Calculations on an As vacancy near the interface of Al0.25Ga0.75As strained in-plane to the GaAs(001) lattice (9.2 Å into the GaAs from interface 1, at a site bonded to 4 Ga) with TASK (remark: one site in one model; the same calculation in HSE06 missed its lab check) yield a trap energy E_T − E_V for the +1/-1 transition, with respect to the GaAs valence band of 0.63 eV. Calculations on an As vacancy near the interface of Al2O3 on Ga-terminated GaAs(001) (1.7 Å into the GaAs from interface 1, the upper cation-terminated (001) face of GaAs against Al2O3) with TASK (remark: one site in one model; includes a wider rearrangement of the stack; the same calculation in HSE06 missed its lab check) yield a trap energy E_T − E_V for the +1/-1 transition, with respect to the GaAs valence band of 0.92 eV.